Calculated properties

## Hf2ZrNiPd3As4 (space group Pm)
r²SCAN results
Hf 5d PDOS per atom integrated over occupied states: 3.0
occupied Hf 5d band centre relative to E_F: -3.19 eV
Zr 4d PDOS per atom integrated over occupied states: 3.1
occupied Zr 4d band centre relative to E_F: -3.01 eV
Ni 3d PDOS per atom integrated over occupied states: 8.9
occupied Ni 3d band centre relative to E_F: -2.02 eV

## sodium thallium sulfide NaTlS2 (space group R-3m)
r²SCAN results
shear modulus μ: 20.3 GPa
modulus of elasticity: 53.2 GPa
Poisson's coefficient ν: 0.31
theoretical density: 5.44 g/cm3
hydrostatic bulk modulus: 45.0 GPa
Ranganathan–Ostoja-Starzewski anisotropy index: 0.44

## copper gallium fluoride Cu3GaF8 (space group P21)
r2SCAN+U results
energy above the convex hull: 67 meV atom⁻¹
theoretical density: 4.77 g/cm3

## Mg-Pd-Ga compound Mg4PdGa3 (space group P4/mmm)
r²SCAN results
Pd quadrupolar coupling constant C_Q (absolute value): 14.0 MHz
highest Pd NQR frequency: 4.19 MHz